DFT results

* MgNi in P4/nmm, No. 129: r2SCAN formation energy per atom 0.0 eV atom⁻¹
* chalcopyrite CuAlTe2: HSE06 theoretical lowest direct bandgap 2.26 eV; vs lab value: band gap 2.06 eV (chalcopyrite, 300 K)
* BiCuSe2 in P-3m1: r²SCAN+rVV10 V/N 24 Å³ per atom
* CsIr(SO4)2 in P-1, No. 2: the study of doping limits (r²SCAN, against HSE06's band edges) n-type doping limit (E_CBM − EF) 2.47 eV
* Li12CH16 in I-43m, face: (1 0 0): a learned potential, on slabs that it relaxed and DFT didn't area-weighted surface energy of the Wulff shape (MLIP-relaxed slabs, no DFT relaxation) 0.17 J/m^2, surface area share of the dominant form in the equilibrium morphology (slabs relaxed by ML potential, not DFT) 100 %, flatness of the Wulff construction from slabs optimized with a machine-learned interatomic potential and not with DFT 1, equilibrium crystal shape (ECS) elongation from MLFF-relaxed slabs without DFT relaxation 1, sphericity of the equilibrium crystal shape from slabs relaxed with a machine-learning potential rather than DFT 0.81, relative area of the {100} form in the equilibrium morphology (slabs optimised with a machine-learning force field, not by DFT) 100 %
* La4NiN2 in Cmcm, (001) surface: r2SCAN vacuum work function 2.9 eV
* Mg7Cd8SnSi16P32 in P2, No. 3: r²SCANh theoretical band gap with SOC 0.87 eV, density 3.24 g/cc, decomposition energy ΔEd (compound minus competing phases) 22 meV per atom
* Sr9Ir5O24 in R-3c, No. 167: r2SCAN net spin moment 0.0 μB per atom
* NaSbSe2 in R-3m, No. 166: r²SCAN+rVV10 formation energy per atom -0.7 eV atom⁻¹
* CdGaSbS in R3m, No. 160: r²SCAN+rVV10 shear modulus G 26 GPa, E 68 GPa
* TiGaGe in P4/nmm: r2SCAN V/N 17 Å³ per atom
* orthorhombic CaTa2O6, carriers: electrons: HSE06 HSE06 electron effective mass along the lightest direction 0.89 m₀, me* (HSE06, heaviest direction) 6.87 m₀, assured DOS mass md* for electrons from HSE06 2.02 m₀, HSE06 Fermi surface complexity factor for electrons 1.4, assured electron complexity factor (HSE06) 1.4, min[E_CB2(k) − E_CB1(k)] for k near the CBM (HSE06) 0.10 eV
* CdInAlGeN4 in Pc, No. 7, N vacancy: a hydrogen-like model (on r²SCAN+rVV10's band mass) (remark: a hydrogen-like estimate) donor ionisation energy EC − ED calculated with DD-RSH-CAM 0.02 eV
* Zr4NbGe3 in I4/mcm: r2SCAN average vacancy-set energy 2.19 eV
* (211) NdGaN2 surface in I-42d, No. 122: r2SCAN γ_surf 1.4 J/m^2
* Heusler ScAu2In: r2SCAN formation energy per atom -0.7 eV atom⁻¹